r²SCAN gives a (105) slab of tetragonal Lu2Ba3O7 (I4/mmm) (top layer BaLu2O2, then Ba and, on the other side, top layer Ba, then 5 O) a mean E_surf of 0.78 J m-2 and a mean tensile surface stress averaged over in-plane directions of 0.1 N/m.
r²SCAN gives a (001) slab of orthorhombic PdNiSi2 (Pmc21) (top layer Si, then NiPd) a mean E_surf of 1.93 J m-2 and a mean tensile surface stress averaged over in-plane directions of 1.8 N/m.
r²SCAN predicts that the (10-11) surface of LaScNi2Ga2 (P-3m1) (ending in Sc over Ni and, on the other side, ending in Ni over Ga) has a mean E_surf of 1.34 J m-2 and a mean tensile surface stress averaged over in-plane directions of 0.4 N/m.
r²SCAN predicts that a (0001) slab of hexagonal SnAgHo (P63mc) (top layer a half-occupied layer of Ho, then Ag and, on the other side, top layer a half-occupied layer of Ho, then Sn) has a mean E_surf of 1.37 J m-2 and a mean tensile surface stress averaged over in-plane directions of -0.2 N/m.